DFT results

At the r2SCAN+rVV10+SOC level, Hf3ZnAl2 (P4/mmm) shows a heat of formation of -0.32 eV per atom. At the DFT (PBEsol) level, CdHg2Se2Te (Cmc21) shows a heat of formation of -0.27 eV per atom. According to HSE06 hybrid DFT, Zr3Al3Si2C4 (P-3m1) has a heat of formation of -0.30 eV per atom. According to PET-OMat-S (machine-learned potential), Na2MnSnBr6 (R3) has a heat of formation of -1.22 eV per atom. At the MACE-MPA-0 (machine-learned potential) level, TiIn6 (Fm-3m) shows a heat of formation of -0.03 eV per atom. According to MACE-MPA-0 (machine-learned potential), CsCa2InCl6 (R3) has a heat of formation of -2.14 eV per atom. At the rVV10 level, Hf2ZrS4Se2 (Cm) shows a heat of formation of -1.56 eV per atom. According to rSCAN, ordered Si0.5Ge0.5C (Ama2) (remark: doubtful: it includes the strain energy of another functional's geometry) has a heat of formation of 0.88 eV per atom.